DFT results

Ba1 Bi2 O4 (space group R-3m) | rVV10 | hole mass (harmonic mean over directions) 1.117 m_e | shear modulus (Hill average) 13.11 GPa | Young's modulus (Hill average) 36.77 GPa | elastic constant C11 106.5 GPa | elastic constant C12 88.41 GPa
As3 Be1 Mg1 P1 Si2 (space group P1) | r²SCAN | hole mass (harmonic mean over directions) 0.315 m_e | shear modulus (Hill average) 45.70 GPa | Young's modulus (Hill average) 114.6 GPa | energy of mixing from MgBeSi2As4 and MgBeSi2P4 in the I-4 structure 2.922 meV/atom | Poisson's ratio (Hill average) 0.254 | longitudinal speed of sound in a polycrystal 6.297 km/s
Ge1 Mg2 Pb3 Se8 Sn2 (space group C2/m) | r²SCAN | hole mass (harmonic mean over directions) 0.107 m_e | energy of mixing from MgPb2SnSe4 and MgGe2SnSe4 in the Cmmm structure 3.682 meV/atom
F6 Mg2 Sr1 (space group P-31m) | r²SCAN (remark: doubtful) | hole mass (harmonic mean over directions) 5.847 m_e